Sn7C (Pmm2), +1.5% uniaxial strain along [001], other dimensions held / hybrid DFT (HSE06) (remark: without LO-TO splitting) / highest zone-center phonon frequency 513 cm⁻¹
ordered Hg₀.₂₅Zn₀.₇₅S₀.₂₅Te₀.₇₅ (R3m) / Stillinger-Weber (force field) / shear modulus (Hill average) 22.13 GPa / Young's modulus (Hill average) 59.48 GPa / elastic constant C11 96.08 GPa / elastic constant C12 51.07 GPa / elastic constant C13 44.96 GPa / elastic constant C33 97.48 GPa
K2Y2SeS3 (Cm) / PET-OMat-S (machine-learned potential) / volume 27.4 Å³ per atom
In₂CaS₄ (Cccm) / DFT (PBEsol) / hole mass (harmonic mean over directions) 0.674 m_e / shear modulus (Hill average) 20.91 GPa / Young's modulus (Hill average) 53.62 GPa / Poisson's ratio (Hill average) 0.282 / longitudinal speed of sound in a polycrystal 4.142 km/s